First-principles data

Calculations on a surface O atom (bonded to Si, and to Al of the adsorbate; 0.3 Å below the adsorbate-free surface's top heavy atom) beside the adsorbed product of the step O-AlEt2* → O-Al(CH2CH2)* + C2H6 (earlier: AlEt3 monomer binds at O-H and loses Et as C2H6) on α-cristobalite SiO2 (101) with silanol number α_OH = 4.9 nm⁻² (single silanols) (surface coverage 0.61 nm⁻²) with PBEsol ΔSCF on r2SCAN+rVV10 geometries (remark: its lab check passed, but had no case like this; the product may have lower forms) yield an E_B(O 1s) (adsorbate-free surface E_vac = 0, calibrated to one experimental line) of 536.95 eV and an O 1s CLS relative to the substrate component of -0.99 eV.
With HSE06 ΔSCF on r2SCAN+rVV10 geometries, we obtain for an O atom (bonded to H and C, and to Hf of the surface; donating 2 H bonds to O) of intact adsorbed 2,2,6,6-tetramethyl-3,5-heptanedione (enol) on (-111)-oriented monoclinic HfO2 after surface hydroxylation (2.3 × 10¹⁴ terminal and 2.3 × 10¹⁴ bridging OH groups/cm²) (surface coverage 0.57 nm⁻²) (remark: its lab check passed, but had no case like this; at best metastable, as a reacted form is lower) an E_B(O 1s) (adsorbate-free surface E_vac = 0, calibrated to one experimental line) of 538.91 eV and an O 1s CLS relative to the substrate component of 3.72 eV.
Calculations on a surface O atom (bonded to 2 Al, and to Hf of the adsorbate; level with the adsorbate-free surface's top heavy atom; one of 2 alike) beside the adsorbed product of the step O-H* + O-Hf(OH)3* → (O)2Hf(OH)2* + H2O (earlier: HfCl4 binds at O-H and loses Cl as HCl, then H2O replaces the grafted group's Cl with OH, releasing HCl (three times)) on hydroxylated α-Al2O3(0001) surface with 15.3 bridging OH groups per nm² (surface coverage 0.73 nm⁻²) with PBEsol ΔSCF on r2SCAN+rVV10 geometries (remark: its lab check passed, but had no case like this; the product may have lower forms) yield an E_B(O 1s) (adsorbate-free surface E_vac = 0, calibrated to one experimental line) of 534.21 eV and an O 1s CLS relative to the substrate component of -0.13 eV.